According to hybrid DFT (HSE06), monoclinic Nd(OH)2Cl [P21/m] (remark: 4f levels left out) has a calculated minimum direct energy gap of 6.45 eV and a calculated band gap with SOC of 6.41 eV.
At the DFT (r2SCAN) level, rhombohedral Y2ZnAl3 [R-3m] shows a total magnetic moment per atom of 0.0 μB per atom.
At the DFT (r2SCAN) level, monoclinic Sc6Cu2O [C2/m] (remark: the magnetic order is undecided) shows a site magnetic moment (max.) of 0.17 μ_B, a magnetization of 0.08 T and a Fermi-level spin polarization magnitude of 11 %.
At the G0W0 with spin-orbit coupling level, alacranite (As8S9) shows a calculated VBM–CBM gap of 2.8 eV.
According to DFT (r2SCAN), AgZn2BO4 [I-42m] has a rigidity modulus of 49 GPa and a modulus of elasticity of 133 GPa.
According to hybrid DFT (HSE06), triclinic La8Ga7MoO24 [P-1] has a formation energy from the elements of -2.8 eV per atom.
According to DFT (r2SCAN), tetragonal CaNi4Sn2(110) surface [I4/mcm] (no spin) has a surface energy per unit area of 1.3 J/m2.
According to r2SCAN+rVV10, Cs2Ag2TiTe4 [C222] has a formation energy from the elements of -0.9 eV per atom.
According to r2SCAN+rVV10, the Cu interstitial in monoclinic Cd3Se2S [Cc] (remark: may include the filling of a band) has a Cu binding energy (one added atom) of -1.90 eV.
According to r2SCANh, sulvanite Cu3NbTe4 [P-43m] has a total magnetic moment per atom of 0.0 μB per atom.
According to DFT (r2SCAN), BaB6 [Pm-3m] has a crystal density of 4.32 g/cm^3, a cohesive energy of 6.10 eV per atom and a N(E_F) of 0.01 per eV per atom. In experiments on BaB6 (Pm-3m), the density is 4.25 g/cm³ (X-ray density).
At the r2SCAN+rVV10 level, hexagonal Hf5Si3N [P63/mcm] shows a crystal density of 11.39 g/cm^3, an energy relative to the most stable decomposition products of -17 meV atom⁻¹, a cohesive energy of 6.99 eV per atom and a N(E_F) of 0.30 per eV per atom.